Computed values

reaction ZrCpCl2* + Al(CH3)2Cl2* → Zr(CH3)CpCl2* + Al(CH3)Cl2* on Al-terminated D023-ZrAl3(110); r2SCAN+rVV10//rev-vdW-DF2 (remark: the same calculation in rev-vdW-DF2 missed its lab check); ETS − EIS, with the reactants adsorbed separately as the initial state: 1.70 eV
reaction MoO2(acac)2* + H* → MoO2(acac)* + Hacac* on Mo(321) precovered with 7.8 H per nm², 1.67 nm² cell, Hacac: acetylacetone (enol), acac: acetylacetonate; RPBE//rev-vdW-DF2 (remark: the barrier may be far too high, as the path may not begin at the reactant's lowest pose; DFT didn't follow the whole path); ETS − EIS, with the reactants adsorbed separately as the initial state: 1.14 eV
reaction of adsorbed cyclo[CCHCH2CHCHCHCHCH] with adsorbed O to adsorbed cyclo[CCCH2CHCHCHCHCH] and OH on Rh(100); r2SCAN+rVV10//rev-vdW-DF2 (remark: the same calculation in rev-vdW-DF2 missed its lab check); ETS − EIS, with the reactants adsorbed separately as the initial state: 1.23 eV